MnEu$_2$H$_6$ (P$\bar{3}$m1)
functional: HSE06
net moment: 1.67 μB per atom

NiCuTl$_2$Cl$_6$ (P$\bar{3}$m1)
functional: r2SCAN
remark: doubtful
net moment: 0.30 μB per atom

InMo$_3$O$_9$ (P6mm), +3.6% uniaxial strain along [0001]
functional: r2SCAN
net moment: 0.08 μB per atom

ULi$_2$S$_3$ (C2/m)
functional: PBEsol+U+SOC
net moment: 0.24 μB per atom

NiO (R$\bar{3}$m), +1.5% uniaxial strain along [1-100], other dimensions held
functional: HSE06
net moment: 0.00 μB per atom

FeCuSb2O6 (R3)
functional: r2SCAN
net moment: 0.50 μB per atom

ZnAu$_2$Ti (P4/mmm)
functional: WC
net moment: 0.22 μB per atom

K2BaMnV2O8 (P-3m1)
functional: PBEsol
net moment: 0.36 μB per atom

Ga$_2$CuIr$_2$FeTi$_2$ (P$\bar{4}$m2), -1.5% biaxial strain in the (001) plane, other dimensions held
functional: PBEsol
net moment: 0.05 μB per atom

RhCu5 (P2/m)
functional: r2SCAN
net moment: 0.07 μB per atom

V$_3$CoGe$_2$ (P3m1)
functional: PBEsol
net moment: 0.05 μB per atom

CoAl$_2$SeO$_8$ (Cmmm, no. 65), in the unit cell of CoAl$_2$TeO$_8$
functional: PBEsol
net moment: 0.08 μB per atom

PbFeBa$_2$O$_6$ (Fm$\bar{3}$m), at 12 GPa
functional: LAK
remark: not the ground state
net moment: 0.40 μB per atom

AlMn (Pm$\bar{3}$m), +1.6% biaxial strain in the (001) plane
functional: r2SCAN
net moment: 1.62 μB per atom

Au$_5$Mn (Amm2)
functional: PBEsol
remark: not the ground state
net moment: 0.72 μB per atom

V3Nb3Ge2Si (P-62m)
functional: PBEsol
net moment: 0.29 μB per atom

GaNi$_2$Mg (Fm$\bar{3}$m), on the lattice of MgPd2Ga
functional: WC
remark: doubtful
net moment: 0.00 μB per atom

CdMnTe2 (Cm)
functional: HSE06
net moment: 0.00 μB per atom

MnFe2Ge3 (Cmmm)
functional: LDA
net moment: 0.69 μB per atom

FeNi$_3$ (Pmmn), -3% biaxial strain in the (001) plane, other dimensions held
functional: HSE06
net moment: 1.34 μB per atom
experiment: unstrained Fe0.25Ni0.75 (Pm-3m): saturation moment per atom 1.22 μB (single crystal, 300 K, atomically ordered, volume magnetization)

D019 WCo3 (P63/mmc), +2.4% biaxial strain in the (0001) plane
functional: HSE06
net moment: 0.83 μB per atom

SnCu$_2$SiCl$_{12}$ (P$\bar{1}$)
functional: PBEsol
net moment: 0.12 μB per atom

CoRu$_3$Sc$_2$ (R$\bar{3}$m), -1% uniaxial strain along [0001]
functional: HSE06
net moment: 0.13 μB per atom

Ir$_4$AgPt$_2$Ru (R$\bar{3}$m), on the lattice of RuPt2AgCu4
functional: r2SCAN
net moment: 0.45 μB per atom